[HSE06 on r2SCAN geometries] Nb-doped InGaZnO4 (R3m, 11.1% of Ga sites substituted, 1.4×10²¹ cm⁻³), non-SOC calculation, crystal with distinct Ga and Zn layers, ordered array of charge-neutral dopants, local symmetry C_s, undoped lattice constants from r2SCAN (remark: this method missed its lab check; another form is close in energy, and other methods may prefer it): rigid-band blue shift of the absorption edge of the undoped host at the same electron density = 1.341 eV, optical effective mass for the same electron doping modeled by a rigid Fermi-level shift in the undoped host = 0.455 m_e, bare plasma frequency ω_p of the pristine host under rigid-band n-type doping to the same carrier density = 2.03 eV
[LAK on r2SCAN geometries] ZnO (space group P6_3mc) doped with 8.8×10²⁰ cm⁻³ of Zr replacing 2.08% of the Zn atoms, non-SOC calculation, ordered array of neutral impurities, host at its undoped r2SCAN lattice constants (remark: the same calculation in HSE06 missed its lab check): rigid-band blue shift of the absorption edge of the undoped host at the same electron density = 1.615 eV, optical effective mass for the same electron doping modeled by a rigid Fermi-level shift in the undoped host = 0.520 m_e, bare plasma frequency ω_p of the pristine host under rigid-band n-type doping to the same carrier density = 2.16 eV
[HSE06 on r2SCAN geometries] P-doped Ge (Fd-3m, 3.12 at.% substitutional P, 1.4×10²¹ cm⁻³), neutral dopants in a periodic supercell, undoped r2SCAN lattice parameters, without SOC, CBM taken at L (remark: this method missed its lab check): rigid-band blue shift of the absorption edge of the undoped host at the same electron density = 0.596 eV, optical effective mass for the same electron doping modeled by a rigid Fermi-level shift in the undoped host = 0.203 m_e, bare plasma frequency ω_p of the pristine host under rigid-band n-type doping to the same carrier density = 3.05 eV
[HSE06 on r2SCAN geometries] Zr-doped InGaZnO4 (R3m, 11.1% of Zn sites substituted, 1.4×10²¹ cm⁻³), Ga and Zn on separate crystal planes, periodically arranged neutral dopants, cell fixed to the undoped r2SCAN one, spin-orbit interaction omitted (remark: this method missed its lab check): rigid-band blue shift of the absorption edge of the undoped host at the same electron density = 1.902 eV, optical effective mass for the same electron doping modeled by a rigid Fermi-level shift in the undoped host = 0.619 m_e, bare plasma frequency ω_p of the pristine host under rigid-band n-type doping to the same carrier density = 2.46 eV